Computed values

Task: estimate the DFT (r2SCAN) result for the (Cl_O + Be_Ga) complex in beta-gallium sesquioxide [C2/m] (in its lowest form at each charge) (remark: the spin is unsure; not checked against measurements).
Answer: lowest of the three principal elastic dipole components, charge +2, Fermi level pinned to the VBM (positive = lattice dilation) -6.0 eV, median eigenvalue of P_ij for q = +2 and E_F = E_v (positive = lattice expansion) 4.9 eV and largest elastic dipole eigenvalue at charge +2, Fermi energy at the valence-band maximum (positive if the lattice expands) 14.9 eV